Simulation summary

formula & space group & case & functional & remark & result & experiment \\
\hline
TaW3Si8 & Cmmm & Al substituting for Si (next to 5 Si, 1 Ta and 4 W), 1 in 24 & PET-OMat-S (machine-learned potential) & - & substitution energy E_sub 0.3 eV & - \\
rhombohedral bismuth phosphide (BiP) & R3m, #160 & (11-20) surface plane, 10.2-Å-thick slab & PBEsol & - & surface energy 0.6 J/m2 & - \\
HfTiGeSi3 & C2 & Sb substituting for Ge, 16.7% Sb & r2SCAN & - & density of states N(E) averaged over approximately EF ± 0.4 eV 0.304 states/eV per atom & - \\
trigonal PbGe2Si3C6 & P31m, #157 & - & GFN1-xTB (tight binding) & - & atomic volume 12 A^3/atom & - \\
indium monotelluride (InTe) & - & two-dimensional structure & PBE+D3(BJ) & - & IP 5.0 eV & - \\
CrGaO3 & R3c & neutral Ga-on-Cr antisite, 40-atom cell, from the pure elements & PBEsol & - & defect formation energy 0.1 eV & - \\
hexagonal cobalt(II) selenide (CoSe) & P6_3/mmc, #194 & (11-20) surface plane, 3.5-Å-thick slab & PBEsol & - & surface energy 0.2 J/m2 & - \\
orthorhombic W3MoSi8 & Pmmm, #47 & Ge-on-Si substitution (next to 1 Mo, 5 Si and 4 W), substituted fraction x = 1/16 & RPBE & - & density of states N(E) averaged over approximately EF ± 0.4 eV 0.142 states/eV per atom & - \\
monoclinic TiSiN2O & Cc, #9 & (0 1 0) surface plane, 5.8-Å-thick slab & r2SCAN & - & IP 5.4 eV & - \\
orthorhombic FeCoPtNi & Pmm2, #25 & - & EAM (force field) & - & bulk modulus B0 182 GPa & - \\
anatase-type ZrO2 & I41/amd & Cl substituting for O, 1 in 20 & PBEsol & - & lattice constant c 10.51 angstrom; mean distance between the dopant and its 3 nearest neighbours 2.521 angstrom; relative change in mean atomic volume 2.513 % & - \\
orthorhombic Pt2CoNiCu4Al8 & Fmm2, #42 & - & MACE-MPA-0 (machine-learned potential) & - & G_VRH 35.65 GPa; E_Hill 99.03 GPa; ω_max(Γ) of the simulation cell 336.6 cm⁻¹; alloy formation enthalpy from the Pmm2 parent compounds PtNiCu2Al4 and PtCoCu2Al4 4.815 meV per atom; ν (Hill average) 0.389; aggregate compressional wave velocity VP 5.056 km s⁻¹ & - \\
monoclinic W2Mo2STe7 & Pm, #6 & - & optB88-vdW & - & calculated band-gap energy 0.0 eV & - \\
zincblende gallium(III) phosphide & - & neutral missing P atom, calculated in a cell of 32 atoms & revPBE & doubtful & total magnetic moment per cell 0.264 μB; maximum local spin moment 0.035 μB & - \\
monoclinic yttrium niobate (YNbO4) & P2_1, #4 & - & PBEsol & - & enthalpy of formation -3.2 eV atom⁻¹ & - \\
TiNbRu2 & P4/mmm & Ag substituting for Ti, under +1% of biaxial strain in the (001) plane, 25% Ag & PBE & doubtful & density of states N(E) averaged over approximately EF ± 0.4 eV 0.493 states/eV per atom & - \\
trigonal TaSiC2 & P3m1, #156 & neutral missing C atom (next to 3 Si and 1 Ta), calculated in a cell of 36 atoms & r2SCAN & - & density of states N(E) averaged over approximately EF ± 0.4 eV 0.377 states/eV per atom & - \\
spinel ZnGa2O4 & Fd-3m & neutral Ga-on-Zn antisite, 28-atom cell & PBEsol & doubtful & total magnetic moment per cell 0.191 μB; maximum local spin moment 0.035 μB & - \\
Al2GaB3N3P3 & P31m & (10-10) surface, 4.8 Å film & PBE+D3(BJ) & - & IP 5.6 eV & - \\
Li4GeS3O & Cmc21 & - & PBE & - & atomic volume 17 A^3/atom & - \\
tetragonal Ti2AgCu & P4mm, #99 & - & PET-OMAD-S (machine-learned potential) & - & enthalpy of formation -0.1 eV atom⁻¹ & - \\
tetragonal CdSc2S4 & I-4, #82 & Pb-on-Sc substitution (site 2 of 2), substituted fraction x = 1/10 & PBE & - & substitution energy E_sub 4.0 eV & - \\
ZnPS3 & C2/m & sheet, 1 layer & rev-vdW-DF2 & - & CBM depth below vacuum 3.8 eV & - \\
MoPt2-type VNi2 & - & (0 0 1) surface plane, 3.8-Å-thick slab & PET-OMAD-S (machine-learned potential) & - & surface energy 2.9 J/m2 & - \\
lithium gallium telluride (LiGaTe2) & - & slab cut parallel to the (11-20) plane, film thickness ~11 Å, plane indexed on the ordered lattice, Se replacing the outermost Te atoms & PBE & - & CBM depth below vacuum 4.5 eV & - \\
tantalum hemicarbide (Ta2C) & - & slab cut parallel to the (10-10) plane, film thickness ~8 Å & PBEsol & - & density of states N(E) averaged over approximately EF ± 0.2 eV 0.836 states/eV per atom & - \\
rhombohedral CoNiGe4 & R-3m, #166 & neutral Ge on the Co site, calculated in a cell of 24 atoms & PBE & - & density of states N(E) averaged over approximately EF ± 0.4 eV 0.379 states/eV per atom & - \\
BiSbTe3 & R3m & - & PET-OMat-S+D3(BJ) (machine-learned potential) & - & single-crystal elastic constant C44 25.54 GPa; ν (Hill average) 0.286 & - \\
rhombohedral CdZnTe2 & R3m, #160 & (11-20) surface plane, 9.0-Å-thick slab & r2SCAN & doubtful: it includes the strain energy of another functional's geometry & surface energy 0.3 J/m2 & - \\
monoclinic Hf4ZrTi2IrSi8 & Pm, #6 & Al-on-Si substitution (site 8 of 8), substituted fraction x = 1/16 & PBEsol & - & density of states N(E) averaged over approximately EF ± 0.4 eV 0.423 states/eV per atom & - \\
trigonal MgZnO2 & P3m1, #156 & N-on-O substitution (next to 3 Mg and 1 Zn), substituted fraction x = 1/16 & PBE & - & lattice parameter along the a axis 3.296 angstrom; lattice constant c 10.51 angstrom; mean distance between the dopant and its 4 nearest neighbours 2.014 angstrom; relative change in mean atomic volume 0.676 % & - \\
orthorhombic stannous oxide (SnO) & Pmn2_1, #31 & two-dimensional structure, 1L nanosheet & rVV10 & - & IP 5.6 eV & SnO (P4/nmm): ionisation energy = 4.65 eV (film, p-type, measured in air, photoelectron spectroscopy in air) \\